Calculated properties

hexagonal PtPb (11-20) surface / r2SCAN / work function 4.32 eV